Calculated properties

Formula	Space group	Case	Theory	Result	lab value
tausonite (TiSrO₃)	-	Te-for-Ti substitution (Te_Ti), 1 of 7 replaced	TASK	theoretical widest DOS gap near the Fermi level EF 1.710 eV; theoretical energy gap between occupied and unoccupied states 1.261 eV	undoped TiSrO3 (Pm-3m): band gap = 3.2 eV (298 K)
monoclinic NbOBrI₂	C2, no. 5	Sn-for-Nb substitution (Sn_Nb), 25% Sn doping	BEEF-vdW	theoretical widest DOS gap near the Fermi level EF 0.751 eV; theoretical energy gap between occupied and unoccupied states 0.000 eV	-
monoclinic Ni₅Nb₃Sb₅	C2, no. 5	neutral antisite Ni on the Nb sublattice (Ni_Nb) (site 2 of 2), calculated in a cell of 26 atoms	r²SCAN	average outward displacement of the defect's nearest neighbors -0.020 Å; largest atomic shift in the host crystal 0.059 Å	-
hexagonal Sn₂Ga₃AgCa₃	P6̄2m, no. 189	(101̄0) slab, 18.8 Å thin film	MS-B86bl	E_vac − EF 3.04 eV	-